Formula	Symmetry	Method	⟨ε<sub>2</sub>^inter⟩ (800–2500 nm)
TaRh<sub>6</sub>Pt<sub>5</sub>	Cmmm, no. 65	DFT-r2SCAN	76
Ba2PtP2	C2/m	r²SCAN+rVV10	12
HfRhSn	P-62c, no. 190	DFT-r2SCAN	21
Sc<sub>2</sub>MgRh<sub>4</sub>Ga	R-3m, no. 166	DFT-r2SCAN	39
LaRhPtGe<sub>2</sub>	P4/nmm, no. 129	DFT-r2SCAN	35
Pd<sub>14</sub>AgSn	P4/mmm, no. 123	DFT-r2SCAN	53
PdRh<sub>3</sub>Se<sub>8</sub>	C2/m, no. 12	r²SCAN+rVV10	31
Hf<sub>6</sub>C<sub>5</sub>	C2/m, no. 12	DFT-r2SCAN	16